DFT results

diamond (C), Nb_C, charge state -1, 2 unpaired electrons, free-carrier scattering neglected, defect concentration 1 × 10²⁰ cm⁻³ by r2SCAN + T-matrix and Boltzmann transport (remark: this method missed its lab check on dopants that give free carriers; leaves out scattering by the defect's spin or reorientation) → average rate of phonon scattering by defects at 4 THz from bond-stiffness changes alone 0.82 ns⁻¹, average rate of phonon scattering by defects at 6 THz from bond-stiffness changes alone 5.1 ns⁻¹, average rate of phonon scattering by defects at 8 THz from bond-stiffness changes alone 26 ns⁻¹, average rate of phonon scattering by defects at 12 THz from bond-stiffness changes alone 320 ns⁻¹, average rate of phonon scattering by defects at 16 THz from bond-stiffness changes alone 170 ns⁻¹, average rate of phonon scattering by defects at 24 THz from bond-stiffness changes alone 120 ns⁻¹
3C-SiC in F-43m, Pd on C's site, charge +2, no free-carrier scattering, 1e20 defects/cm³ by PBEsol (partly with r2SCAN force constants) + T-matrix and Boltzmann transport (remark: the same calculation in r2SCAN missed its lab check on dopants that give free carriers; the defect's scattering is probably a little low; from a small supercell, whose images affect the defect strongly) → average rate of phonon scattering by defects at 2 THz from bond-stiffness changes alone 0.28 ns⁻¹, average rate of phonon scattering by defects at 3 THz from bond-stiffness changes alone 2.7 ns⁻¹, average rate of phonon scattering by defects at 4 THz from bond-stiffness changes alone 240 ns⁻¹, average rate of phonon scattering by defects at 6 THz from bond-stiffness changes alone 37 ns⁻¹, average rate of phonon scattering by defects at 8 THz from bond-stiffness changes alone 110 ns⁻¹, average rate of phonon scattering by defects at 12 THz from bond-stiffness changes alone 93 ns⁻¹
zinc-blende BP, Al_B, neutral defects at 1e20 cm⁻³ by PBEsol (partly with r2SCAN force constants) + T-matrix and Boltzmann transport (remark: the same calculation in r2SCAN missed its lab check) → average rate of phonon scattering by defects at 1.5 THz from bond-stiffness changes alone 0.049 ns⁻¹, average rate of phonon scattering by defects at 2 THz from bond-stiffness changes alone 0.16 ns⁻¹, average rate of phonon scattering by defects at 3 THz from bond-stiffness changes alone 0.91 ns⁻¹, average rate of phonon scattering by defects at 4 THz from bond-stiffness changes alone 3.6 ns⁻¹, average rate of phonon scattering by defects at 6 THz from bond-stiffness changes alone 100 ns⁻¹, average rate of phonon scattering by defects at 8 THz from bond-stiffness changes alone 130 ns⁻¹
β-Ga2O3 in C2/m, Cu on Ga's site, octahedral Ga site, neutral, 2 unpaired electrons, 1e20 defects/cm³ by r2SCAN + T-matrix and Boltzmann transport (remark: this method missed its lab check; leaves out scattering by the defect's spin or reorientation; the longest shear waves are probably too slow) → average rate of phonon scattering by defects at 1 THz from bond-stiffness changes alone 0.066 ns⁻¹